Computed values

Crystal  Space group  Case  Functional  Remark  Result
Ba3SeO6  R-3  point defect Sr(Ba) (6-fold site), 1 in every 9 substituted  DFT-PBEsol  -  ΔE_sub -0.61 eV
Al3Fe2Si  Fd-3m  -  MS-B86bl  doubtful: it includes the strain energy of another functional's geometry  ΔEf -0.34 eV/atom
PtRu5CoNb5  Imm2  -  HISS  doubtful: it includes the strain energy of another functional's geometry  energy relative to the composition-weighted average of Nb5Ru6Pt and Nb5Co6Pt in their Immm forms -10.68 meV per atom
ordered In0.25Al0.75P0.75As0.25(010) surface  Cm  4.0 Å thick layer  PET-MAD-S 1.6 (machine-learned potential)  -  surface energy 0.71 J/m2